| Formula | Space group | System | Method | Result |
|---|---|---|---|---|
| rhombohedral Cd3PbS3Se | R3m, rhombohedral | - | N12 | formation enthalpy -0.5 eV/atom |
| monoclinic Mn2NbTe6 | C2/m, monoclinic | +0.8% biaxial strain in the (010) plane | HSEsol | largest single-site spin moment (m_max) 3.950 μ_B |
| tetragonal Ga8P7Sb | I-42m, tetragonal | - | DFT (PBEsol) | cell volume per atom 21 Å³/atom |
| orthorhombic CaO4SnSr | Cmcm, orthorhombic | - | vdW-DF2 | computed electronic band gap 2.9 eV |